Simulation summary

Formula, Symmetry, Case, Method, Remark, ΔEf [eV]
SnAl3Ga2Ba5, P-6m2, "neutral missing Sn atom (v_Sn), 44-atom supercell, elemental reference states", PET-MAD-S 1.6 (machine-learned potential), -, 2.63
Ga2Sc6O, Fm-3m, "neutral interstitial N (N_i), 36-atom supercell, elemental reference states", DFT-r2SCAN, -, -5.42
NaICl2, R-3m, "neutral missing Na atom (v_Na), 28-atom supercell, elemental reference states", DFT-HSE06, doubtful: it includes the strain energy of another functional's geometry, 4.13
Hf3ScN2, P-3m1, "neutral interstitial O (O_i), 36-atom supercell, elemental reference states", DFT-r2SCAN, doubtful, -5.26
Ru2Mo2CN, Pm, "neutral N antisite on the Ru site (N_Ru) (next to 2 C and 1 N), 36-atom supercell, elemental reference states", DFT-r2SCAN, -, 1.35
TaHf2Se6, -, "neutral Ta antisite on the Hf site (Ta_Hf) in a sheet, 36-atom supercell, elemental reference states", DFT-PBEsol, -, 1.48
Mg2In3GaO8, R-3m, "neutral Mg-on-In antisite, 56-atom cell, from the pure elements", DFT-HSE06, doubtful: it includes the strain energy of another functional's geometry, 0.43
Ta4V3, P6/mmm, "neutral Ta vacancy (14-fold site), 28-atom cell, V-rich", DFT-r2SCAN, -, 3.33
Mo3WS4Te4, Pmm2, "neutral missing Te atom (v_Te) (next to 2 Mo and 1 W), 24-atom supercell, elemental reference states", DFT-r2SCAN, doubtful: it includes the strain energy of another functional's geometry, 2.58
sodium hexafluorozirconate (Na2ZrF6), P-31m, "neutral Zr antisite on the Na site (Zr_Na), 27-atom supercell, elemental reference states", MACE-MPA-0 (machine-learned potential), -, 3.98
Cd2UO5, C2/c, "neutral U self-interstitial (U_i), 32-atom supercell, elemental reference states", DFT-r2SCAN, doubtful: it includes the strain energy of another functional's geometry, -5.49
LiRbTe, P4/nmm, "neutral interstitial H (H_i), 48-atom supercell, elemental reference states", DFT-HSE06, -, 2.12